Calculated properties

We ran PET-OMat-S (machine-learned potential) on the Agᵢ× defect in monoclinic AgP₂ in P2₁/c (24-atom simulation cell, P-rich chemical potentials) and found that its defect formation enthalpy ΔHf is 1.86 eV.